Calculated properties

crystal & symmetry & system & functional & remark & specific surface energy [J/m2] \\
\hline
(10-17) rhombohedral YBO3 surface & R-3c & - & r2SCAN & perhaps lowered by a distortion & 1.0 \\
(011) orthorhombic Pt3NiMo4 surface & Pmmn & - & r2SCAN & - & 2.5 \\
Ta2Fe3GaAs & R3m & (11-20) surface, no spin & r2SCAN & - & 2.5 \\
(010) triclinic GaFe4Mn surface & P-1 & - & r2SCAN & - & 2.0 \\
(114) tetragonal CuNi2Si surface & I4/mmm & no spin & PBEsol & - & 2.0 \\
(011) monoclinic NiCo2W2TaB3 surface & P21/c & no spin & r2SCAN & - & 3.6 \\
(211) L12 GaPt3 surface & - & - & r2SCAN & - & 1.8 \\
(100) tetragonal Mg23Sc8La surface & P4/mmm & - & r2SCAN & - & 1.0 \\
(116) tetragonal AlPd4Ca surface & I4/mmm & - & r2SCAN & - & 1.3 \\
Cs4Li4Cu2Ga2Se5S3 & P2 & (11-1) surface & r2SCAN & may be polar & 0.3 \\
auricupride (AuCu3) & - & (100) slab & r2SCAN & - & 1.5 \\
Ag2MgSiSe3S & Cm & (001) surface & r2SCAN & may be polar & 1.0 \\
Al5O3N3 & Pmm2 & (110) surface & r2SCAN & - & 2.4 \\
Ge4TeSe3 & Pmn21 & (310) surface & r2SCAN+rVV10 & - & 0.3 \\
(21-34) rhombohedral YGd3O6 surface & R-3 & - & r2SCAN & - & 1.2 \\
PtIr2O6 & P42/mnm & (110) surface & r2SCAN & - & 1.5 \\
(010) orthorhombic LaCsTe2 surface & Cmcm & - & r2SCAN+rVV10 & - & 0.2 \\
(210) CsCl-type AlRu surface & - & - & PBEsol & - & 2.8 \\
(010) orthorhombic Ga2Pd3La2 surface & Cmcm & - & r2SCAN & - & 1.1 \\
ZrPtSi & F-43m & (110) surface & r2SCAN & - & 2.1 \\
Zn2Be3Si5N10 & I-4 & (310) surface & r2SCAN & - & 2.5 \\
(0001) rhombohedral Ta2CaN2 surface & R-3m & - & r2SCAN & - & 1.7 \\
(302) orthorhombic Lu2CaO4 surface & Pnma & - & r2SCAN & - & 1.3 \\
Ga4GeAs3 & P-43m & (110) surface & r2SCAN & - & 0.7 \\